DFT results

Pd2BiTe3 (P-3m1, trigonal) | DFT (LDA) | DOS near E_F (about ±0.4 eV): 0.505 states/eV per atom
Ru2NiCuAl2 (P4mm, tetragonal), at 5 gigapascals | WC | DOS near E_F (about ±0.4 eV): 0.844 states/eV per atom
MnFe8Ni3 (Pmmm, orthorhombic), at 5 gigapascals | OFR2 | DOS near E_F (about ±0.4 eV): 0.885 states/eV per atom | spin polarisation near the Fermi level: -47.00 % | maximum atom-resolved spin moment: 3.252 Bohr magnetons
Ti3SnSe3Te5 (P3m1, trigonal), at the lattice parameters of Ti3VSe3Te5 | DFT (LDA) | DOS near E_F (about ±0.4 eV): 0.685 states/eV per atom
SnSiMn6Ge4 (P6/mmm, hexagonal) | DFT-r2SCAN (remark: doubtful) | DOS near E_F (about ±0.4 eV): 0.368 states/eV per atom
HfZr2Pt4Ge4 (Immm) | DFT-r2SCAN | DOS near E_F (about ±0.4 eV): 0.309 states/eV per atom | polycrystalline shear modulus in the Voigt-Reuss-Hill approximation: 70.61 GPa | isotropic Young's modulus in the Voigt–Reuss–Hill (VRH) scheme: 187.4 GPa | Poisson's ratio (Hill): 0.327 | polycrystalline longitudinal sound velocity: 4.672 km/s | polycrystalline transverse sound velocity: 2.367 km/s
MnGa2Al6 (P-62m, hexagonal), ordered, space group P-62m, 67% unlike pairs | DFT-HSE06 (remark: not the ground state; doubtful) | DOS near E_F (about ±0.4 eV): 0.251 states/eV per atom
Sc6Ru3Rh2 (Immm) | DFT-PBEsol | DOS near E_F (about ±0.4 eV): 0.571 states/eV per atom
Co3RuNi4Si4 (P-1, triclinic), +2% biaxial strain in (100), no Poisson relaxation | DFT (LDA) | DOS near E_F (about ±0.4 eV): 0.834 states/eV per atom
Ru4PtNi (Pm) | r2SCAN+rVV10 | DOS near E_F (about ±0.4 eV): 1.128 states/eV per atom
IrNi3Co6Al2 (P3m1, trigonal), at the lattice parameters of IrNi3Ag6Al2 | AM05 | DOS near E_F (about ±0.4 eV): 1.425 states/eV per atom | spin polarisation near the Fermi level: -64.15 % | maximum atom-resolved spin moment: 1.918 Bohr magnetons
Co6LiZnGa4 (I4/mmm, tetragonal), (100)-plane biaxial strain: +0.5% | DFT-HSE06 | DOS near E_F (about ±0.4 eV): 0.285 states/eV per atom | E(ε) − E(0): 0.618 meV atom⁻¹ | average of the two in-plane principal stresses (tension taken as positive): 1.723 GPa
Mo2Ti2S3Te5 (P3m1, trigonal) | DFT-HSE06 | DOS near E_F (about ±0.4 eV): 0.202 states/eV per atom
FeRhPd2 (P4/mmm), spins 120° spiral | DFT-PBEsol | DOS near E_F (about ±0.4 eV): 1.141 states/eV per atom | maximum atom-resolved spin moment: 3.107 Bohr magnetons
TaNb3W2Mo6 (Immm, orthorhombic), at 3 gigapascals | SOGGA | DOS near E_F (about ±0.4 eV): 0.515 states/eV per atom
Sr2PtAuGa12 (I4/mmm, tetragonal) | DFT (LDA) | DOS near E_F (about ±0.4 eV): 0.293 states/eV per atom